DFT results

| compound | symmetry | case | method | result | experiment |
|---|---|---|---|---|---|
| CaO | P63/mmc | +0.75% biaxial strain in the (0001) plane | DFT (r2SCAN) | lattice constant a 3.332 Å; lattice constant c 5.795 Å; density 3.342 g/cm³; mean distance to the nearest neighbour 2.408 Å; shortest distance from Ca to its first shell of neighbours 2.408 Å; longest distance from Ca to its first shell of neighbours 2.408 Å | unstrained CaO (Fm-3m): density = 3.32 g/cm³ (293 K, approximate) |
| F6 Mg1 Ti1 | Fm-3m | - | PET-MAD-S 1.6 (machine-learned potential) | shear modulus (Hill average) 43.83 GPa; Young's modulus (Hill average) 111.4 GPa; elastic constant C11 208.1 GPa; elastic constant C12 17.81 GPa; elastic constant C44 24.52 GPa; Poisson's ratio (Hill average) 0.271 | - |
| Ca2 P1 Sb1 Sn2 | P4mm | - | mBEEF | density of states within about 0.2 eV of the Fermi level 0.234 states/eV per atom | - |
| Al1 Ga1 O8 P2 | C2 | - | DFT-LDA | calculated smallest direct gap 4.986 eV | - |